Calculated properties

[strained cells' stresses (r2SCAN+rVV10)] Ge2Te3 [P1]: longitudinal modulus, as AMSET was given it = 23 GPa
[strained cells' stresses (r2SCAN)] tetragonal BaGe2As2 [P42mc, No. 105], temperature: 300, bands: hse06, carriers: electrons, doping: 19: longitudinal modulus, as AMSET was given it = 91 GPa
[strained cells' stresses (r2SCAN+rVV10)] CuAsTe [C2/c], temperature: 600, bands: hse06, carriers: electrons, doping: 19: longitudinal modulus, as AMSET was given it = 57 GPa
[strained cells' stresses (r2SCAN)] tetragonal InCu2BSe4 [I-4, No. 82]: longitudinal modulus, as AMSET was given it = 118 GPa
[strained cells' stresses (r2SCAN)] ZrSnTe3 [Fddd], temperature: 600, bands: hse06, carriers: holes, doping: 19: longitudinal modulus, as AMSET was given it = 48 GPa
[strained cells' stresses (r2SCAN+rVV10)] HgMo3S6 [P6322], temperature: 900, bands: hse06, carriers: holes, doping: 19: longitudinal modulus, as AMSET was given it = 58 GPa
[strained cells' stresses (r2SCAN)] RhPTe [P213], temperature: 600, bands: hse06, carriers: electrons, doping: 21: longitudinal modulus, as AMSET was given it = 267 GPa
[strained cells' stresses (r2SCAN+rVV10)] monoclinic Zn3Te2Se [Cc, No. 9]: longitudinal modulus, as AMSET was given it = 92 GPa
[strained cells' stresses (r2SCAN)] cubic Sn2Zn3K2Sb6 [I-43m, No. 217], temperature: 600, bands: hse06, carriers: holes, doping: 19: longitudinal modulus, as AMSET was given it = 70 GPa
[strained cells' stresses (r2SCAN+U)] ZnNiO3 [R-3], temperature: 600, bands: hse06, carriers: electrons, doping: 21: longitudinal modulus, as AMSET was given it = 294 GPa
[strained cells' stresses (r2SCAN+U)] orthorhombic Cu2GeO3 [Cmc21, No. 36], temperature: 600, bands: hse06, carriers: holes, doping: 19: longitudinal modulus, as AMSET was given it = 64 GPa
[strained cells' stresses (r2SCAN)] trigonal SnIn2Se4 [P-3m1, No. 164], temperature: 600, bands: hse06, carriers: holes, doping: 19: longitudinal modulus, as AMSET was given it = 39 GPa
[strained cells' stresses (r2SCAN)] monoclinic BiSrKTeO6 [P21, No. 4], temperature: 300, bands: hse06, carriers: holes, doping: 19: longitudinal modulus, as AMSET was given it = 170 GPa
[strained cells' stresses (r2SCAN)] tetragonal SnCd2GeP4 [I-4, No. 82]: longitudinal modulus, as AMSET was given it = 116 GPa
[strained cells' stresses (r2SCAN)] TiPtSi [F-43m], temperature: 900, bands: hse06, carriers: holes, doping: 19: longitudinal modulus, as AMSET was given it = 283 GPa
[strained cells' stresses (r2SCAN)] rhombohedral thallium indium disulfide (TlInS2) [R-3m, No. 166], temperature: 600, bands: hse06, carriers: electrons, doping: 19: longitudinal modulus, as AMSET was given it = 88 GPa